rSCAN gives CsPbIrH6 (space group No. 156) a directionally averaged hole effective mass (harmonic mean) of 2.445 mₑ.
DFT (r2SCAN) gives Ba3SrTaNbO9 (space group No. 156) a directionally averaged hole effective mass (harmonic mean) of 1.863 mₑ and a highest phonon frequency at q = 0 for the cell used in the calculation of 834.9 cm-1.
DFT (LDA) gives Cs4MoWO4S4 (space group No. 5) (remark: doubtful: it relaxed to a cell whose proportions differ from the given one's by over 8%) a directionally averaged hole effective mass (harmonic mean) of 1.311 mₑ.
DFT (r2SCAN) predicts that MgCdHg3O5 (space group No. 1) (remark: doubtful: two programs disagree under PBEsol) has a directionally averaged hole effective mass (harmonic mean) of 2.100 mₑ.
vdW-DF2 predicts that Sr2AuO2I (space group No. 166) (remark: doubtful) has a directionally averaged hole effective mass (harmonic mean) of 7.004 mₑ.
DFT (PBEsol) predicts that Li4HgN2 (space group No. 166) has a directionally averaged hole effective mass (harmonic mean) of 1.113 mₑ, a shear modulus (VRH average) of 45.18 GPa, an aggregate Young's modulus Y (VRH) of 110.8 GPa, a C11 of 119.2 GPa and a C12 of 23.53 GPa.
WC gives BeCdSi2As4 (space group I-4) a directionally averaged hole effective mass (harmonic mean) of 0.188 mₑ.
DFT (r2SCAN) predicts that Rb2Sn2PSb (space group No. 156) has a directionally averaged hole effective mass (harmonic mean) of 0.416 mₑ.
DFT (r2SCAN) predicts that Cu2ZnIn2Se4S (space group No. 8) (remark: doubtful: the gap is so narrow that the bands may be inverted) has a directionally averaged hole effective mass (harmonic mean) of 0.164 mₑ.
rSCAN predicts that LiTiRhSi (space group F-43m) (remark: doubtful) has a directionally averaged hole effective mass (harmonic mean) of 0.966 mₑ.
DFT (LDA) predicts that K2LiF3 (space group No. 15) (remark: doubtful) has a directionally averaged hole effective mass (harmonic mean) of 2.497 mₑ.
r²SCAN+D3(BJ) gives BeCu2GeTeSe3 (space group No. 1) a directionally averaged hole effective mass (harmonic mean) of 0.230 mₑ and a BeCu2GeTe4–BeCu2GeSe4 mixing energy (I-4 endmembers as reference) of 15.07 meV per atom.